First-principles data

## bare tungsten(110), tetrakis(tert-butoxo)hafnium adsorbed on a full inhibitor layer of 3-hexyne (bound by hexyne → C6H9* + ½ H2; 3.4 per nm²), supercell area of 1.48 nm²
optB88-vdW//r2SCAN+rVV10 results
remark: not checked against measurements
adsorption energy of the intact molecule, negative when bound: -1.13 eV